Calculated properties

## YbCrMnBi2 in P3m1
PET-OMat-S (machine-learned potential) results
remark: doubtful: it relaxed to a cell whose proportions differ from the given one's by over 8%
volume: 27 Å³/atom